Computed values

substitutional Sb on the W site in amorphous W2C, arithmetic mean over sites by r²SCAN (remark: not checked against measurements; a learned potential made the glass; some hops differ from the host atom's; only 2 sites gave a value; sites were chosen for an easy hop of the host's atom) -> binding energy to a neighbouring W vacancy (positive if they attract) 0.06 eV
substitutional Re on the W site in amorphous W39Si23N38, arithmetic mean over sites by PBEsol on r2SCAN geometries (remark: not checked against measurements; a learned potential made the glass; sites were chosen for an easy hop of the host's atom) -> binding energy to a neighbouring W vacancy (positive if they attract) 0.12 eV, barrier to hop into a neighbouring W vacancy 1.28 eV, activation energy of the vacancy hop relative to W's own (barrier difference less binding) -0.27 eV
substitutional Li on the W site in amorphous W39Si23N38, arithmetic mean over sites by PBEsol on r2SCAN geometries (remark: not checked against measurements; a learned potential made the glass; some hops differ from the host atom's; sites were chosen for an easy hop of the host's atom) -> binding energy to a neighbouring W vacancy (positive if they attract) -0.18 eV, activation energy of the vacancy hop relative to W's own (barrier difference less binding) -1.18 eV
Au on W's site in amorphous WSi2, mean over sites by RPBE on r2SCAN geometries (remark: not checked against measurements; a learned potential made the glass; some hops differ from the host atom's; sites were chosen for an easy hop of the host's atom) -> binding energy to a neighbouring W vacancy (positive if they attract) 0.49 eV, activation energy of the vacancy hop relative to W's own (barrier difference less binding) -1.77 eV